| crystal | space group | theory | remark | mixing energy relative to Cs2InCl5 and Cs2InBr5 in the I4mm structure [meV atom⁻¹] |
|---|---|---|---|---|
| Cs2InBr3Cl2 | Cm | TPSS | doubtful: it includes the strain energy of another functional's geometry | 1.812 |